Calculations on a C atom (bonded to H, O and C, and to O of the surface) of intact adsorbed MeCHO on hydroxylated (-111) surface of monoclinic HfO2 with 2.3 terminal and 2.3 bridging OH groups per nm² (θ = 0.76 nm⁻²) with HSE06 ΔSCF on r2SCAN+rVV10 geometries (remark: its lab check passed, but had no case like this; a bond of the surface opens) yield a C 1s binding energy (referenced to the vacuum level of the adsorbate-free surface, calibrated to one measured line) of 292.52 eV.

Calculations on interstitial C next to interstitial H in 4H-SiC (space group P63mc) (4H polytype, charge 0, Cs symmetry, local vibrational mode: the 7th highest of 7, in a phonon gap) with r2SCAN (remark: its lab check passed, but had no case like this) yield a H→D isotope shift of the defect's harmonic vibrational frequency of -8.3 cm-1, a harmonic isotopic frequency ratio ω_H/ωD (D substituted for the H atom of the defect) of 1.012 and a Δω_harm (¹²C→¹³C at defect C) of -8.4 cm-1.

With r2SCAN-D4/SMD//B3LYP-D4, we obtain for the aqueous cleavage of the Si-N bond of Si(NHSiH3)(NH2)2-NH2 (a cluster model of silicon nitride) by F⁻ (3 further explicit waters, etchant at 1 mol/L, associative path) (remark: this method missed its lab check) a Gibbs free energy of the product complex relative to the separated reactants at 25 °C of -17.7 kJ/mol.

Calculations on SiMe3(OEt) adsorbed on amorphous SiO2 with 4.1 Si-CH3 per nm² (non-dissociative adsorption, θ = 0.69 nm⁻²) with r2SCAN+rVV10 (remark: one small patch, and a learned potential made the glass) yield a shortest non-bonded adsorbate H to surface O distance of 2.45 angstrom and a largest Δr(C–O) upon adsorption of 0.013 angstrom.

Calculations on the silicon nitride wet-etch step in which aqueous HF with HCl breaks the Si-N bond of the model cluster SiF3-NHSiH3 (associative mechanism, 3 additional explicit waters, preformed etchant complex at 1 mol/L) with DLPNO-CCSD(T)/CBS//B3LYP-D4 plus ωB97M-V/SMD solvation (remark: this method missed its lab check; ωB97M-V's Si-N barriers are far below those from measured etch rates) yield an effective activation Gibbs energy at 25 °C (maximum rise above the lowest preceding minimum, reactants included) of 61.4 kJ/mol and a base-10 logarithm of the per-bond Eyring rate in s⁻¹ at 25 °C and a pre-associated etchant concentration of 1 mol L⁻¹ of 2.0.

With r2SCAN+rVV10, we obtain for a C atom (in C2H6N; bonded to 3 H and N; one of 2 alike) of the adsorbed product of the step Hf(NMe2)4 → Hf(NMe2)3* + NMe2* on clean (100) surface of TiN (θ = 0.86 nm⁻²) (remark: the program warned about the relaxation's electronic state; the product may have lower forms) a shortest C–H bond length of 1.09 angstrom, a C-H bond length (max) of 1.11 angstrom, a r(C-N) of 1.44 angstrom and a z coordinate relative to the highest non-hydrogen atom of the slab without adsorbate of 3.0 angstrom.

Calculations on the reaction Mo(NtBu)2(NMe2)2 → C12H29MoN4* + H* (by C-H scission; Mo(NtBu)2(NMe2)2 = bis(tert-butylimido)bis(dimethylamido)molybdenum) on pristine Ru(0001) (1.57 nm² of surface per supercell) with r2SCAN+rVV10 (remark: this method missed its lab check on barriers) yield a barrier height measured from the adsorbed state of 0.44 eV and an apparent barrier (transition state vs. separated reactants) of -3.76 eV.

With HSE06 ΔSCF on r2SCAN+rVV10 geometries, we obtain for an N atom (in C9H24HfN3; bonded to 2 C and Hf, and to Si of the surface) of the adsorbed product of the step Hf(NEtMe)4 → Hf(NEtMe)3* + NEtMe* on clean Si(100)-p(2×2) with buckled dimers (θ = 0.85 nm⁻²) (remark: its lab check passed, but had no case like this; the product may have lower forms) a N 1s binding energy (referenced to the vacuum level of the adsorbate-free surface, calibrated to one measured line) of 404.48 eV.

With ωB97M-V/SMD//B3LYP-D4, we obtain for the aqueous cleavage of the Si-O bond of Si(OH)F2-OSi(OH)3 (a cluster model of SiO2) by HF with H3O⁺ (3 further explicit waters, etchant at 1 mol/L, its parts already together, associative path) (remark: this method missed its lab check) an effective activation Gibbs energy at 25 °C (maximum rise above the lowest preceding minimum, reactants included) of 36.5 kJ/mol and a base-10 logarithm of the per-bond Eyring rate in s⁻¹ at 25 °C and a pre-associated etchant concentration of 1 mol L⁻¹ of 6.4.

With transition-state theory on optB88-vdW//r2SCAN+rVV10, we obtain for MoCl5 adsorbed on a full inhibitor layer of pyridine (bound by pyridine → C5H4N* + ½ H2; 4.6 per nm²) on bare Mo(110) (1.54 nm² cell, gas at 10 Pa) (remark: not checked against measurements; each molecule is taken to wait as the bound ion; the adsorbed precursor is ionized, so this holds only at about one per cell; with estimated vibrations) a log10 of the equilibrium fractional coverage by the intact molecule at 400 °C, ignoring reactions of 0.0.

With ωB97M-V//ωB97X-D3(BJ), we obtain for the gas-phase dissociation TiCl3(NH2)⁺ → TiCl3⁺ + NH2 (remark: not checked against measurements) a dissociation energy D_0 of 2.50 eV.

With r2SCAN+rVV10//rev-vdW-DF2, we obtain for an adlayer of atomic N on Sc/Si-terminated ScSi(010) (axes c < a < b) (1.16 nm² cell) (remark: not checked against measurements; the surface itself rearranges; lies above a mixture of thinner and denser layers in rev-vdW-DF2; the thin slab's top layer has slid) an E_form per adsorbate (mean, 12.0 nm⁻², N2(g) reference) of -1.43 eV.

Calculations on the Si-N cleavage reaction in silicon nitride wet etching by aqueous HF2⁻ (model cluster Si(NH2)F2-NHSiH3) (associative attack at 1 molar etchant, with 3 more water molecules included explicitly) with ωB97M-V/C-PCM//B3LYP-D4 (remark: this method missed its lab check; no saddle was found, so a constrained structure stands in for it) yield a Gibbs free energy of TS3 (Si-N bond cleavage) relative to the separated reactants at 25 °C of 25.8 kJ/mol.

With optB88-vdW//rev-vdW-DF2, we obtain for the reaction SiBr* → Br* + Si* on Si-terminated hexagonal MoSi2(10-11) (remark: not checked against measurements; the surface itself rearranges) a ΔE_rxn (species adsorbed separately) of -0.27 eV.

Calculations on an In atom (bonded to 5 O at 2.07 to 2.21 Å) in InGaZnO4 quenched into the amorphous state at 3 K ps⁻¹ (defect-free, melt-quenched sample 5) with HSE06 on r2SCAN geometries (remark: such values missed their lab check, which had only other elements; a learned potential made the glass) yield an indium-115 quadrupolar coupling C_Q of 290 MHz.

With LAK on r2SCAN geometries, we obtain for GaAs (F-43m) with S on 3.12% of the As sites (6.9×10²⁰ cm⁻³) (periodic array of neutral dopants, at the undoped r2SCAN lattice, no spin-orbit coupling) (remark: not checked against measurements) a free-electron-to-donor ratio n/ND of 1.

With LAK on r2SCAN geometries, we obtain for InGaZnO4 (R3m) with Sb on 6.25% of the Zn sites (7.7×10²⁰ cm⁻³) (crystal with Ga and Zn in separate layers, periodic array of neutral dopants, at the undoped r2SCAN lattice, site symmetry m, no spin-orbit coupling) (remark: not checked against measurements) an electron–dopant coupling strength (RMS matrix element × cell volume, Δk = 0.60 Å⁻¹, 1.09 eV from the CB edge) of 160 eV Å³.

With transition-state theory on HSE06-D3(BJ)//r2SCAN+rVV10, we obtain for the reaction Cl* + H* → HCl(g) (recombinative desorption) at the two atoms of one dimer (Ge-Cl and Ge-H) on otherwise H-covered germanium(001)-2×1, strained by −3.0% in-plane (slab model with a 2.41 nm² lateral cell) (remark: r2SCAN+rVV10 missed its lab check on barriers; the products lie above the transition state) a log10 of the rate coefficient for crossing the barrier, in s⁻¹, at 300 °C of -2.2, a log10 of the rate coefficient for crossing the barrier, in s⁻¹, at 400 °C of 0.1 and a log10 of the rate coefficient for crossing the barrier, in s⁻¹, at 500 °C of 1.8.

With HSE06, we obtain for oxygen interstitial (O_i) in a-In-Ga-Zn-O with In:Ga:Zn = 3:1:2 (peroxide site, bond lengths at q = 0: O(1)–Ga 1.86 Å, O(1)–In 2.27 Å, O(2)–Zn 2.02 Å, O(2)–In 2.32 Å) (remark: a learned potential made the glass; not checked against measurements, and a related check on crystals missed; the RPA puts such levels lower in energy; one site in one model) an Ec − ε(0/2-) of 0.49 eV.

Calculations on NH3/Si0.5Ge0.5(100) with OH bonded to the dimer Si and H bonded to the dimer Ge, alternating from side to side along the row (non-dissociative adsorption, θ = 0.82 nm⁻²) with ωB97M-V//r2SCAN+rVV10 (remark: not checked against measurements; one random arrangement of the alloy) yield a binding energy to the surface (negative if bound) of -0.63 eV.

With r2SCAN+rVV10, we obtain for the band of the symmetric N-H stretch of weakly hydrogen-bonded NH2 bonded to Si (2 modes per cell) at the reacting site before the step N-H* + SiMe2(NMe2)2 → N-SiMe2(NMe2)* + HNMe2 on β-Si3N4(0001) with 6.0 NH2 and 6.0 NH per nm² (1.5 nm² cell) a mean bond length ⟨r⟩ of the stretching bonds of 1.011 angstrom, a Cartesian force constant of the bonded pair projected onto the bond axis of 41.8 eV/Å² and a H···N hydrogen-bond length of 2.24 angstrom.

With r2SCAN+rVV10//rev-vdW-DF2, we obtain for the conversion of adsorbed CCHCH2CCCH2CH2CO and adsorbed oxygen into adsorbed CCHCHCCCH2CH2CO and adsorbed OH on Ir(211) (remark: not checked against measurements) a ΔE_rxn (species adsorbed separately) of -0.26 eV.

Calculations on interstitial molecular O2 in amorphous indium zinc oxide (In:Zn = 5:1) (charge -1, as a superoxide ion, with O bonded to In at 2.52 Å, and O bonded to In at 2.33 Å, In at 2.34 Å, In at 2.51 Å) with r2SCAN (remark: a learned potential made the glass) yield a r(O–O) of 1.340 angstrom, a highest harmonic wavenumber of the defect with the host atoms frozen of 1076 cm-1 and a mean Bader atomic charge QB of the specified O atoms of -0.44 e.

With ωB97M-V//PBE0-D3(BJ), we obtain for the gas-phase reaction [InPh3]2 → 2 InPh3 (remark: not checked against measurements) a reaction enthalpy for dissociation at 298 K of 103.1 kJ/mol, a reaction Gibbs free energy at 298 K and 1 bar of 44 kJ/mol, a reaction Gibbs free energy at 500 K and 1 bar of 1 kJ/mol and a reaction Gibbs free energy at 700 K and 1 bar of -41 kJ/mol.